Calculated properties

[LDA] hexagonal Sc4P3Te (space group #194), point defect V_Sc⁰ (3-fold site), 48-atom simulation cell, with respect to the elemental phases (remark: doubtful: it includes the strain energy of another functional's geometry): ΔEf = 4.31 eV
[MACE-MPA-0 (machine-learned potential)] tetragonal Pd5Se8 (space group #119), point defect V_Se⁰ (3-fold site), Pd-rich case, periodic cell with 26 atoms: ΔEf = 0.33 eV
[PET-OMat-S (machine-learned potential)] rhombohedral Rb4MnBr6 (space group #167), point defect H_i⁰, 44-atom simulation cell, with respect to the elemental phases: ΔEf = 1.08 eV
[PET-OMat-S (machine-learned potential)] tetragonal UNiGa5 (space group #123), point defect Ni_Ga⁰ (12-fold site), 28-atom simulation cell, with respect to the elemental phases (remark: not the ground state): ΔEf = 0.49 eV
[PET-OMat-S (machine-learned potential)] monoclinic Ca3Cu7Zn2 (space group #12), point defect V_Cu⁰ (6-fold site), 36-atom simulation cell, with respect to the elemental phases: ΔEf = 1.09 eV
[HSE06+D3(BJ)] triclinic In4Ga4Se7Te (space group #1), point defect V_Se⁰ (site 7 of 7), 32-atom simulation cell, with respect to the elemental phases (remark: doubtful: it includes the strain energy of another functional's geometry): ΔEf = 3.00 eV
[PET-OMat-S (machine-learned potential)] cubic V6MoAl (space group #200), point defect v_Al⁰, 32-atom simulation cell, with respect to the elemental phases: ΔEf = 3.83 eV
[r2SCAN] tetragonal Ba2ZnN2 (space group #139), point defect Ba_i⁰, 25-atom simulation cell, with respect to the elemental phases: ΔEf = 2.89 eV